Simulation summary

Q: What does GAM give for In2Al5Sb4As3 [R3m]?
A: The mean atomic volume is 29.9 Å³ per atom.

Q: What does MACE-MPA-0+D3(BJ) (machine-learned potential) give for stannite Cu2CdGeTe4?
A: The mean atomic volume is 28.4 Å³ per atom.

Q: What does PBEsol give for rhombohedral ZnZrO3 (zinc zirconate) [R-3, No. 148]?
A: The elastic stiffness constant C33 is 215.5 GPa, the elastic stiffness constant C44 is 27.50 GPa, the isotropic Poisson ratio (VRH) is 0.391, the polycrystalline longitudinal elastic wave velocity vl is 6.076 km s⁻¹, the polycrystalline shear wave velocity is 2.568 km s⁻¹ and the θD from elastic constants is 382.6 K.

Task: estimate the AM05 result for hexagonal CaCdOSe [P6_3mc, No. 186] (remark: doubtful).
Answer: ε∞ (isotropic average) 5.849 and directionally averaged long-wavelength refractive index 2.418

Task: estimate the PBEsol+D3(BJ) result for montroydite (mercuric oxide) [Pnma, No. 62] ((001) biaxial strain, ε = -2%) (remark: doubtful: it relaxed to a cell whose proportions differ from the given one's by over 8%; without LO-TO splitting).
Answer: highest optical phonon frequency at Γ 430 cm^-1

Task: estimate the r²SCAN result for CoPt [Pmma].
Answer: DOS within ~0.2 eV of EF 0.725 states/eV per atom, avg. Fermi velocity vF 3.663 10⁵ m/s, spin polarization near EF -61.02 % and largest atomic spin magnetic moment 2.219 Bohr magnetons
Experiment gives CoPt (CuAuI type, P4/mmm) an ordered moment of 1.6 μB (for Co, atomically ordered).

Q: What does PET-OMat-S (machine-learned potential) give for Cd5HgS6 [P31m]?
A: The lattice thermal conductivity (κxx + κyy + κzz)/3 at room temperature is 3.533 W/m·K, the κph(300 K) perpendicular to the c axis is 3.439 W/m·K, the lattice thermal conductivity κL along c at room temperature is 3.721 W/m·K and the average κL at room temperature (isotopically pure) is 3.600 W/m·K.

Q: What does LDA give for SnHgS2 [R3m]?
A: The directionally averaged hole effective mass (harmonic mean) is 0.618 m0.